Task: estimate the PBE0-D3(BJ)/SMD//B3LYP-D4 with no outer waters and a literature proton hydration energy result for the aqueous equilibrium [Au(C2O4)(H2O)2]⁺ ⇌ [Au(C2O4)(OH)(H2O)] + H⁺ (ligand, in any protonation state: oxalate) (remark: the same calculation in ωB97M-V/SMD missed its lab check; the method's mean absolute error on like measurements is 4.1 log units).
Answer: −log Ka at 25 °C -7.2